Calculated properties

Task: estimate the r2SCAN meta-GGA result for KB3H8 in Cmcm, no. 63.
Answer: calculated density 1.14 g/cm3

Q: What does r2SCAN meta-GGA give for CeB2C2 in P4/mbm, no. 127?
A: The calculated density is 5.56 g/cm3.

Task: estimate the r2SCAN meta-GGA result for BaPd2Sn5 in Immm, no. 71 (remark: elastically unstable).
Answer: calculated density 7.52 g/cm3

Task: estimate the r2SCAN+rVV10 result for Y6RuBi2 in P-62m, no. 189.
Answer: calculated density 6.94 g/cm3

In experiments on Sr2MnWO6 (Fm-3m), the density is 6.59 g/cm³ (cubic, (NH4)3FeF6 type, calculated from lattice constant).
Task: estimate the r2SCAN+U result for cubic double perovskite Sr2MnWO6 in Fm-3m, no. 225.
Answer: calculated density 6.48 g/cm3

Task: estimate the r2SCAN meta-GGA result for Fe2IrAl3 in P4/mmm, no. 123.
Answer: calculated density 8.25 g/cm3

Q: What does r2SCAN meta-GGA give for LaAuPb in P63/mmc, no. 194?
A: The calculated density is 10.8 g/cm3.

Q: What does r2SCAN meta-GGA give for La2Ni2Pd in P4/mbm?
A: The calculated density is 8.11 g/cm3.

Task: estimate the r2SCAN+rVV10 result for LaScSb in I4/mmm, no. 139.
Answer: calculated density 5.91 g/cm3

Q: What does r2SCAN meta-GGA give for Ba3Sr3Zn4 in Amm2?
A: The calculated density is 4.11 g/cm3.

Task: estimate the r2SCAN+rVV10 result for Sr4BiSbN in Cmcm, no. 63.
Answer: calculated density 5.25 g/cm3

Experimentally, MoO2F2 (phase not stated) has a density of 3.494 g/cm³ (298 K).
Q: What does r2SCAN+rVV10 give for MoO2F2 in Pmc21, no. 26 (remark: elastically unstable)?
A: The calculated density is 2.81 g/cm3.

Task: estimate the r2SCAN meta-GGA result for Y2RuGe2 in P4/mbm, no. 127.
Answer: calculated density 7.08 g/cm3

Task: estimate the r2SCAN meta-GGA result for Ni5Pt6Sb in Immm, no. 71.
Answer: calculated density 15.8 g/cm3

Q: What does r2SCAN meta-GGA give for Ti5Bi4 in I4/m, no. 87?
A: The calculated density is 8.28 g/cm3.

Task: estimate the r2SCAN meta-GGA result for scheelite YbPO4.
Answer: calculated density 7.07 g/cm3

Q: What does r2SCAN+rVV10 give for Cs3CaCe3S8 in R-3m?
A: The calculated density is 3.91 g/cm3.

Q: What does r2SCAN+U give for Ba2CeSbO6 in C2/m, no. 12?
A: The calculated density is 6.59 g/cm3.

Q: What does r2SCAN meta-GGA give for Ag2AlF5 in Cmcm (remark: elastically unstable)?
A: The calculated density is 4.92 g/cm3.

Q: What does r2SCAN meta-GGA give for CaCuRhO4 in Imma?
A: The calculated density is 5.26 g/cm3.

Task: estimate the r2SCAN+rVV10 result for C5H11IN2OS in P-1.
Answer: calculated density 1.99 g/cm3

Q: What does r2SCAN+rVV10 give for C5H4NI in Fdd2, no. 43?
A: The calculated density is 2.43 g/cm3.

Q: What does r2SCAN meta-GGA give for Ti6RuRh5 in Immm (remark: elastically unstable)?
A: The calculated density is 8.49 g/cm3.

Task: estimate the r2SCAN+rVV10 result for GaSi2Te6 in C2/c, no. 15.
Answer: calculated density 5.06 g/cm3

Task: estimate the r2SCAN meta-GGA result for Cu2Mg(PO4)2 in C2, no. 5.
Answer: calculated density 3.99 g/cm3

Q: What does r2SCAN meta-GGA give for Ag2Ga4Al in R-3m, no. 166?
A: The calculated density is 7.17 g/cm3.

Q: What does r2SCAN meta-GGA give for TiV3Ru4 in Pmmm, no. 47?
A: The calculated density is 9.18 g/cm3.

Task: estimate the r2SCAN meta-GGA result for Fe5Pt in P4/mmm, no. 123.
Answer: calculated density 10.5 g/cm3

Task: estimate the r2SCAN meta-GGA result for Y2Zn3In in Fmmm, no. 69.
Answer: calculated density 6.33 g/cm3

Q: What does r2SCAN+U give for ZnInTiF6 in C2/c, no. 15?
A: The calculated density is 3.81 g/cm3.

Task: estimate the r2SCAN meta-GGA result for Ni7AsP2 in I4/mmm, no. 139 (remark: elastically unstable).
Answer: calculated density 7.92 g/cm3

Task: estimate the r2SCAN meta-GGA result for AgBF4 in Cmcm.
Answer: calculated density 4.04 g/cm3